Computed values

Task: estimate the r2SCAN+rVV10 result for the band of the scissor of NH2 bonded to Hf and N (one mode per cell) at the reacting site after the step O-HfCl3* + N2H4 → O-HfCl2(NHNH2)* + HCl (earlier: HfCl4 binds at O-H and loses Cl as HCl) on (101) surface of α-cristobalite SiO2 with 4.9 Q³ silanols/nm² (A_cell = 1.6 nm²) (remark: such values missed their lab check in r2SCAN+rVV10; the product may have lower forms).
Answer: harmonic normal-mode frequency 1631 cm⁻¹ and harmonic wavenumber after deuteration (H → D) 1200 cm⁻¹

Q: What does HSE06 at r2SCAN's lattice give for the selenium–hydrogen complex (Se_Si–H_i) in Si (charge +1, C3v symmetry, local vibrational mode: the 2nd highest of 2, a bend or wag of H across its bond to Si, 2-fold degenerate)?
A: The harmonic frequency calculated in the 64-atom host supercell with one k-point is 824 cm⁻¹.